We ran r2SCAN meta-GGA on the Sn_Al defect (next to 6 Al and 6 Cu) in eta2-CuAl (dopant: Sn, 10%) and found that its density of states within about 0.4 eV of the Fermi energy is 0.219 states/eV per atom.